Computed values

r2SCAN on r2SCAN+rVV10 geometries predicts that a Cl atom (in ClH2Si; bonded to Si) of reacted SiH3Cl (split into ClH2Si (on Cu) and H (on Cu)) on bare Cu(111) slab (adsorbed at a surface density of 1.14 × 10¹⁴ per cm²) (remark: other products may be lower) has a ground-state Bader charge of Cl of -0.74 e, a Bader charge of Cl with the core hole (hole charge included) of -0.09 e and an adsorbate's uptake of Bader electrons in response to core ionisation (overstates the charge transfer) of 0.62.
r2SCAN on r2SCAN+rVV10 geometries gives a Cl atom (bonded to Ta; Cl-Ta 2.34 Å) of intact adsorbed TaCl5 on Ir(111), with a quarter layer of O in fcc hollows (2×2) (coverage 0.98 per nm²) (remark: at best metastable, as a reacted form is lower; a bond of the surface opens) a ground-state Bader charge of Cl of -0.55 e, a Bader charge of Cl with the core hole (hole charge included) of 0.05 e and an adsorbate's uptake of Bader electrons in response to core ionisation (overstates the charge transfer) of 0.69.
r2SCAN on r2SCAN+rVV10 geometries gives a Cl atom (bonded to Mo; one of 2 alike) of intact adsorbed MoCl5 on 0.25 ML O(hcp)/Ru(0001)-(2×2) (adsorbed at a surface density of 0.99 × 10¹⁴ per cm²) (remark: at best metastable, as a reacted form is lower) a ground-state Bader charge of Cl of -0.49 e, a Bader charge of Cl with the core hole (hole charge included) of 0.06 e and an adsorbate's uptake of Bader electrons in response to core ionisation (overstates the charge transfer) of 0.72.
r2SCAN on r2SCAN+rVV10 geometries gives a Cl atom (in CH3Cl2Si; bonded to Si) of reacted SiMeCl3 (split into CH3Cl2Si (on Ni and Si) and Cl (on Si)) on NiSi(010) (clean surface, Pnma indexing, b = shortest axis) (adsorbed at a surface density of 0.89 × 10¹⁴ per cm²) (remark: the thin slab distorts; the surface is metastable, as it has a lower form; other products may be lower) a ground-state Bader charge of Cl of -0.76 e, a Bader charge of Cl with the core hole (hole charge included) of -0.05 e and an adsorbate's uptake of Bader electrons in response to core ionisation (overstates the charge transfer) of 0.61.
r2SCAN on r2SCAN+rVV10 geometries predicts that a Cl atom (bonded to 2 Hf of the surface) of reacted Cl2 (split into Cl (on O) and Cl (on Hf)) on clean monoclinic HfO2(-111) surface (adsorbed at a surface density of 0.76 × 10¹⁴ per cm²) (remark: other products may be lower) has a ground-state Bader charge of Cl of -0.70 e, a Bader charge of Cl with the core hole (hole charge included) of 0.03 e and an adsorbate's uptake of Bader electrons in response to core ionisation (overstates the charge transfer) of 0.24.
r2SCAN on r2SCAN+rVV10 geometries gives a Cl atom (bonded to Al) of intact adsorbed AlCl3 on (101) face of alpha-cristobalite SiO2 carrying 4.9 hydroxyls per square nanometre as single silanols (adsorbed at a surface density of 0.61 × 10¹⁴ per cm²) a ground-state Bader charge of Cl of -0.80 e, a Bader charge of Cl with the core hole (hole charge included) of 0.05 e and an adsorbate's uptake of Bader electrons in response to core ionisation (overstates the charge transfer) of 0.06.
r2SCAN on r2SCAN+rVV10 geometries gives a Cl atom (bonded to Hf; accepting an H bond from O; one of 4 alike) of intact adsorbed HfCl4 on (111) face of TiN with a full O adlayer, one-third H-capped, occupying the positions of the missing next N layer (adsorbed at a surface density of 1.08 × 10¹⁴ per cm²) (remark: an idealized termination) a ground-state Bader charge of Cl of -0.63 e, a Bader charge of Cl with the core hole (hole charge included) of 0.04 e, an adsorbate's uptake of Bader electrons in response to core ionisation (overstates the charge transfer) of 0.41 and a spread of initial-state Cl 2p3/2 binding-energy shifts over like sites (maximum minus minimum) of 0.38 eV.
r2SCAN on r2SCAN+rVV10 geometries predicts that a Cl atom (bonded to Zr; one of 3 alike) of intact adsorbed ZrCl4 on amorphous Al2O3 surface at a coverage of 7.2 OH per nm² (adsorbed at a surface density of 0.90 × 10¹⁴ per cm²) (remark: one small patch, and a learned potential made the glass; the surface is metastable, as it has a lower form; a bond of the surface opens) has a ground-state Bader charge of Cl of -0.60 e, a Bader charge of Cl with the core hole (hole charge included) of 0.08 e, an adsorbate's uptake of Bader electrons in response to core ionisation (overstates the charge transfer) of 0.19 and a spread of initial-state Cl 2p3/2 binding-energy shifts over like sites (maximum minus minimum) of 0.50 eV.